Simulation summary

Hf(NH3)I3* dissociation into HfI3* and NH3* on the Hf/N-terminated HfN(100) surface by rev-vdW-DF2 -> hafnium-nitrogen distance in the activated complex (bond being broken) 3.71 angstrom, transition-state imaginary-mode wavenumber with immobile slab atoms, sign dropped 182 cm-1, transition-state net Bader charge of the adsorbate -0.70 e, ZPE difference between transition state and initial state -0.05 eV